Simulation summary

compound	space group	system	functional	calculated band gap [eV]	experiment
CaMg3Se4	Cm	-	DFT-PBEsol	2.40	-
SiBr3	R-3	at p = 2 GPa	evGW@r2SCAN	7.04	-
Ag2SnF6	P-31m	at the lattice parameters of Na2SnF6	DD-r2SCANH	4.94	-
Hg4SSeTe2	R3m	-	DFT-PBEsol	0.00	-
TaF4	I4/mmm	(001)-plane biaxial strain: -3%	HSE06+D3(BJ)	0.00	-
SrBi2O4	C2/m	uniaxial ε_[001] = +2%, ε_⊥ = 0	HSE06+D3(BJ)	3.77	-
ordered Ge0.75Si0.25	P3m1	(0001)-plane biaxial strain: -1%	N12-SX	0.87	-
Ag2CdSnSTe3	Cm	-	HSE12s	0.72	-
MgTa2C	P6_3/mmc	-	revTPSS	0.00	-
KGaO2	Pna21	-	HISS	5.94	-
MgHfSiO5	Cc	-	DFT-HSE06	6.22	-
TaVB4	P6/mmm	at the lattice parameters of ScVB4	DFT-HSE06	0.00	-
Y2S3	C2/c	-	DFT-PBEsol	1.64	Y2S3 (monoclinic, P21/m): band gap = 2.58 eV
ScTe	P6_3/mmc	at p = 4.5 GPa	DFT-HSE06	0.00	-
Al5As4Sb	R3m	on the lattice of Ga5As4Sb	evGW0@PBEsol	1.29	-
ordered Sn0.25Ge0.125Si0.625	R3m	-	HISS	0.72	-
Ba3SrGa4Si4	P-6m2	-	GAM	0.00	-
CaAgSb	F-43m	-	M05-2X	2.66	-
Cd3ZnHgSe3Te2	Cm	-	DFT-r2SCAN	0.40	-
CdZn2Se3	P3m1	at 1.5 GPa	GW (G₀W₀@r2SCAN)	2.04	-
ZrLiAg	P4/nmm	-	DFT-HSE06	0.00	-
SrSnF6	P312	under +5.4% shear between [11-20] and [1-100]	r2SCAN+D3(BJ)-ATM	6.57	-
ZrNi3Si2	P6/mmm	-	HISS	0.00	-
ZrSSe	P3m1	at p = 4.5 GPa	r2SCAN+D3(BJ)	0.46	ZrSSe (P-3m1): band gap = 1.46 eV (single crystal, n-type, approximate)
ScGa2Al2N5	R3m	(0001)-plane biaxial strain: +0.5%	DFT-HSE06	3.75	-
BaZnBiF	P4/nmm	-	AK13	0.00	-
PbGe3	R3m	at the lattice parameters of SnGe3	DFT (LDA)	0.00	-
V2TaNbC4	P2/m	-	DFT-HSE06	0.00	-
half-Heusler LiZnSb	-	-	TPSS	0.85	-
In5PAs2Sb2	R3m	-	DFT-r2SCAN	0.00	-
BeCd4S5	I-4	at p = 2 GPa	DFT-HSE06	2.68	-
CuCrSe2	R3m	at p = 5 GPa	HSE12	0.84	-